According to r2SCAN shifted to the HSE06 gap, MnSe<sub>5</sub>Zn<sub>4</sub> (P3m1, No. 156) has a refractive index at long wavelengths of 2.42, an electronic permittivity of 5.85, a refractive index at 589 nm of 2.57, a birefringence at long wavelengths of 0.019, a birefringence at 589 nm of 0.022 and an onset of direct absorption at 1 per μm of 2.76 eV.
At the r2SCAN+rVV10 level, Co3IrSe8 (C2/m) shows a formation energy of -0.3 eV per atom.
At the r2SCAN meta-GGA level, Cr3Zn2N (P4132) shows a formation energy of -0.3 eV per atom.
At the r2SCAN meta-GGA level, AsFMg<sub>2</sub>O<sub>4</sub> (Cc, No. 9) shows an electrons per atom (filled shells, As 4s) of 0.5, a band centre from the valence band top (filled shells, As 4s) of -7.98 eV, an electrons per atom (filled shells, As 4p) of 1.2, a band centre from the valence band top (filled shells, As 4p) of -4.37 eV, an electrons per atom (filled shells, O 2p) of 5.2 and a band centre from the valence band top (filled shells, O 2p) of -2.05 eV.
According to r2SCAN meta-GGA, AgLaMgZn (F-43m, No. 216) has a colour CIELAB (L*) of 80, a colour CIELAB (a*) of 8, a colour CIELAB (b*) of 5 and a colour CIELAB (C*) of 10.
According to r2SCAN meta-GGA, MoRh<sub>9</sub>V<sub>2</sub> (R3m, No. 160) has a field gradient Vzz (Mo) of -2.12 ×10²¹ V/m², a field gradient's asymmetry (Mo) of 0.00, a quadrupole coupling size (Mo) of 1.13 MHz and a highest NQR line (Mo) of 0.338 MHz.
At the r2SCAN+U level, Cu<sub>2</sub>MgMn<sub>3</sub>O<sub>8</sub> (P4<sub>3</sub>32, No. 212) shows a mean Bader basin volume (Cu) of 12.2 Å³, a mean Bader basin volume (Mg) of 4.6 Å³, a mean Bader basin volume (Mn) of 6.9 Å³ and a mean Bader basin volume (O) of 11.6 Å³.
According to r2SCAN meta-GGA, IrNb<sub>6</sub>Ti<sub>12</sub> (R-3, No. 148) has a states at the Fermi level of 0.78 per eV per atom.
According to r2SCAN+rVV10, Ag<sub>2</sub>Br<sub>8</sub>IrSr (P2/m, No. 10) has a volume of 28 Å³ per atom.
At the r2SCAN meta-GGA level, V4Ru4Pt5 (I4/m) shows a resistivity times mean free path along worst axis of 16.0 ×10⁻¹⁶ Ω m² and a spin polarisation of current of 34 %.
At the r2SCAN meta-GGA level, CuLaSSe (P2<sub>1</sub>/c, No. 14) shows a mean electron effective mass of 0.48 electron masses.
At the r2SCAN meta-GGA level, InMg<sub>3</sub>Y<sub>4</sub> (R-3m, No. 166) shows a mean Bader charge (Y) of 1.15 e, a mean Bader charge (Mg) of -0.73 e and a mean Bader charge (In) of -2.42 e.
At the r2SCAN meta-GGA level, ZrRuAl5 (P4/mmm) shows an absorption of a small sphere in water (400 to 700 nm) of 16 μm²/μm³ and an absorption of a small sphere in water (700 to 1350 nm) of 8.1 μm²/μm³.
According to r2SCAN meta-GGA, C<sub>2</sub>CuSSc<sub>4</sub> (P-6m2, No. 187) has a volume of 16 Å³ per atom.
At the r2SCAN+rVV10 shifted to the HSE06 gap level, rhombohedral lead phosphate shows a refractive index at long wavelengths of 2.06, an electronic permittivity of 4.24, a refractive index at 589 nm of 2.11, a birefringence at long wavelengths of 0.022, a birefringence at 589 nm of 0.028 and a Abbe number of 32. In the lab, Pb3(PO4)2 (C2/c) shows a refractive index of 1.97.
According to r2SCAN meta-GGA, AgB2S4O16 (P-1) has a shear modulus of 12.6 GPa, a Young's modulus of 32.4 GPa, a Poisson ratio of 0.28, a density of 2.86 g/cm³, a hydrostatic bulk modulus of 20.1 GPa and a universal anisotropy index of 7.4.
According to r2SCAN meta-GGA, VS (vanadium monosulfide) (P-6m2, No. 187) has a mean Bader charge (V) of 1.22 e and a mean Bader charge (S) of -1.22 e.
At the r2SCAN meta-GGA level, Ca3InGa2 (P4/mmm) shows a states at the Fermi level per eV per atom of its element (Ca 3d) of 0.29, a states at the Fermi level per eV per atom of its element (In 5s) of 0.045, a states at the Fermi level per eV per atom of its element (In 5p) of 0.47, a states at the Fermi level per eV per atom of its element (Ga 4s) of 0.038 and a states at the Fermi level per eV per atom of its element (Ga 4p) of 0.47.
According to r2SCAN + spin-orbit coupling, O<sub>12</sub>WY<sub>6</sub> (R-3, No. 148) has a valence spin splitting of 0.00 meV, a valence spin splitting coefficient α of 0.00 eV Å, a conduction spin splitting of 0.00 meV and a conduction spin splitting coefficient α of 0.00 eV Å.
According to r2SCAN meta-GGA, Pd<sub>2</sub>Zn<sub>3</sub>Zr<sub>2</sub> (C2/m, No. 12) has an absorption of a small sphere in water (400 to 700 nm) of 19 μm²/μm³ and an absorption of a small sphere in water (700 to 1350 nm) of 5.2 μm²/μm³.
At the r2SCAN+rVV10 shifted to the HSE06 gap level, ordered W<sub>0.75</sub>Mo<sub>0.25</sub>Se<sub>1.5</sub>S<sub>0.5</sub> (P3m1, No. 156) shows a refractive index at 589 nm (across c) of 4.75 and a refractive index at 589 nm (along c) of 3.27.
According to r2SCAN meta-GGA, Ag<sub>3</sub>Al<sub>2</sub>Ga<sub>3</sub> (C2/m, No. 12) has a states at the Fermi level of 0.28 per eV per atom.
At the r2SCAN meta-GGA level, SrY<sub>7</sub> (Fm-3m, No. 225) shows an elastic constant (C11) of 50.2 GPa, an elastic constant (C12) of 26.0 GPa and an elastic constant (C44) of 32.8 GPa.
According to HSE06 hybrid DFT, Co<sub>2</sub>P<sub>2</sub>O<sub>7</sub> (cobalt pyrophosphate) (C2/c, No. 15) has a calculated band gap of 4.6 eV.